Compound	Symmetry	Case	Functional	Remark	Result
Au6Pt3Co7Mg3Ag7O26	#146	temperature: 300, grain: 50	r2SCAN+U	-	r2SCAN+U Boltzmann-transport lattice thermal conductivity κl along the highest-κ direction at room temperature 14.88 W m⁻¹ K⁻¹; average κL at room temperature without isotope scattering (r2SCAN+U, phonon BTE) 12.01 W m⁻¹ K⁻¹; four-phonon contribution to the total scattering rate of heat-carrying phonons at room temperature (BTE, r2SCAN+U) 14.0 %; Λ50 (r2SCAN+U phonon BTE, 300 K) 123.3 nm; κL along a at room temperature (BTE, r2SCAN+U) 10.39 W m⁻¹ K⁻¹; lattice thermal conductivity along the b axis at room temperature (BTE, r2SCAN+U) 10.39 W m⁻¹ K⁻¹
HfMgCu2O4	#58	temperature: 300	r2SCAN+U	-	r2SCAN+U Boltzmann-transport lattice thermal conductivity κl along the highest-κ direction at room temperature 9.05 W m⁻¹ K⁻¹; average κL at room temperature without isotope scattering (r2SCAN+U, phonon BTE) 7.33 W m⁻¹ K⁻¹; four-phonon contribution to the total scattering rate of heat-carrying phonons at room temperature (BTE, r2SCAN+U) 20.7 %; Λ50 (r2SCAN+U phonon BTE, 300 K) 30.8 nm; κL along a at room temperature (BTE, r2SCAN+U) 6.47 W m⁻¹ K⁻¹; lattice thermal conductivity along the b axis at room temperature (BTE, r2SCAN+U) 6.13 W m⁻¹ K⁻¹
spinel Co2MgO4	-	temperature: 300	r2SCAN+U	-	r2SCAN+U Boltzmann-transport lattice thermal conductivity κl along the highest-κ direction at room temperature 68.57 W m⁻¹ K⁻¹; average κL at room temperature without isotope scattering (r2SCAN+U, phonon BTE) 69.45 W m⁻¹ K⁻¹; four-phonon contribution to the total scattering rate of heat-carrying phonons at room temperature (BTE, r2SCAN+U) 2.0 %; Λ50 (r2SCAN+U phonon BTE, 300 K) 214.7 nm; κL along a at room temperature (BTE, r2SCAN+U) 68.57 W m⁻¹ K⁻¹; lattice thermal conductivity along the b axis at room temperature (BTE, r2SCAN+U) 68.57 W m⁻¹ K⁻¹
Ag2BiNi2As3O12	#142	temperature: 300	r2SCAN+U	without scattering by spins	r2SCAN+U Boltzmann-transport lattice thermal conductivity κl along the highest-κ direction at room temperature 1.72 W m⁻¹ K⁻¹; average κL at room temperature without isotope scattering (r2SCAN+U, phonon BTE) 1.66 W m⁻¹ K⁻¹; κL along a at room temperature (BTE, r2SCAN+U) 1.72 W m⁻¹ K⁻¹; lattice thermal conductivity along the b axis at room temperature (BTE, r2SCAN+U) 1.72 W m⁻¹ K⁻¹; r²SCAN+U Boltzmann transport lattice thermal conductivity κ_lat along [001] at room temperature 1.54 W m⁻¹ K⁻¹